Zn₂Cd₃Se₂Te₃ (R3m), +0.75% biaxial strain in the (0001) plane; PET-OMat-S (machine-learned potential) (remark: without LO-TO splitting); highest optical phonon frequency at Γ 204 cm⁻¹